Simulation summary

formula & system & theory & remark & change in specific resistance relative to the clean grain boundary [fΩ m²] & resistance–area product (RA) [fΩ m²] & average reflection probability R [%] & Landauer G/A [×10¹⁵ S/m²] \\
\hline
Mg substituting for Cu at the (101)[010] symmetric tilt grain boundary in θ-CuAl2 & 1.08 solute atoms per nm² & LAK + Landauer transport & the same calculation in r2SCAN missed its lab check on pure metals' clean boundaries; a lower structure of the clean boundary exists; may not be converged & 0.061 & 0.738 & 41.4 & 0.5609 \\
Ni substituting for Sc at the Σ5 (210)[001] symmetric tilt grain boundary in L12 Al3Sc & 2.68 solute atoms per nm² & LAK + Landauer transport & the same calculation in r2SCAN missed its lab check on pure metals' clean boundaries; may not be converged & 0.92 & 2.48 & 58.8 & 0.2369 \\
W-on-Ni substitutional defect at a CsCl-type NiAl Σ5 (310)[001] symmetric tilt CSL boundary & solute coverage 1.29 atoms/nm² & LAK + Landauer transport & the same calculation in r2SCAN missed its lab check on pure metals' clean boundaries; may not be converged & 0.34 & 0.935 & 48.3 & 0.5160 \\
Si-on-Ru substitutional defect at a CsCl-type RuAl Σ5 (210)[001] symmetric tilt CSL boundary & solute coverage 2.51 atoms/nm² & r2SCAN + Landauer transport & this method missed its lab check on pure metals' clean boundaries; the solute changed the boundary's structure; may not be converged & 0.69 & 2.50 & 77.0 & 0.3083 \\
C-doped (11$\bar{2}$1)[1$\bar{1}$00] symmetric tilt grain boundary in hcp Ru & interstitial solute, areal density 1.19 nm⁻² & PBEsol + Landauer transport & the same calculation in r2SCAN missed its lab check on pure metals' clean boundaries & 0.075 & 0.473 & 42.4 & 0.8980 \\
W at the Σ3 (111)[1-10] symmetric tilt grain boundary in bcc Mo & substituting for Mo, 1.45 solute atoms per nm² & PBEsol + Landauer transport & the same calculation in r2SCAN missed its lab check on pure metals' clean boundaries; the solute hardly binds there; the solute's site lies off the boundary plane; may not be converged & 0.010 & 0.783 & 49.5 & 0.6325 \\
Mo at the Σ5 [001] symmetric tilt grain boundary with (210) boundary plane in fcc Rh & replacing Rh, 1.24 solute atoms per nm² & r2SCAN + Landauer transport & this method missed its lab check on pure metals' clean boundaries; may not be converged & 0.049 & 0.358 & 45.8 & 1.278 \\
Ag at the Σ19 (331)[1-10] symmetric tilt grain boundary in fcc Cu & replacing Cu, 3.59 solute atoms per nm² & LAK + Landauer transport & the same calculation in r2SCAN missed its lab check on pure metals' clean boundaries; may not be converged & 0.063 & 0.327 & 27.4 & 0.8379 \\
interstitial O at the (110) twin boundary in MnP-type NiSi & 1.47 solute atoms per nm² & PBEsol + Landauer transport & the same calculation in r2SCAN missed its lab check on pure metals' clean boundaries; may not be converged & 0.5 & 1.65 & 50.5 & 0.3057 \\
Sn substituted for Ti at the (011) twin boundary in TiSi$_{2}$ (C54 structure) & solute loading 3.53 atoms nm⁻², a the shortest axis, c the longest & PBEsol + Landauer transport & the same calculation in r2SCAN missed its lab check on pure metals' clean boundaries; may not be converged & 1.26 & 2.04 & 55.5 & 0.2717 \\
substitutional Ni on the Mo site at the (112)[1$\bar{1}$0] symmetric tilt grain boundary of C11b MoSi$_{2}$ & solute coverage 1.22 atoms/nm² & PBEsol + Landauer transport & the same calculation in r2SCAN missed its lab check on pure metals' clean boundaries; the functionals differ widely on the added resistance; may not be converged; sensitive to the cell, as the crystal has few channels & 0.7 & 14.4 & 67.6 & 0.04682 \\
B solute at the bcc W Σ7 (321)[$\bar{1}$11] STGB & interstitial solute, areal density 5.32 nm⁻² & LAK + Landauer transport & the same calculation in r2SCAN missed its lab check on pure metals' clean boundaries; the solute changed the boundary's structure; may not be converged & 0.48 & 1.85 & 57.3 & 0.3093 \\
Ti at the Σ11 (113)[1-10] symmetric tilt grain boundary in fcc Al & substituting for Al, 2.52 solute atoms per nm² & r2SCAN + Landauer transport & this method missed its lab check on pure metals' clean boundaries; may not be converged & 0.267 & 0.613 & 46.9 & 0.7642 \\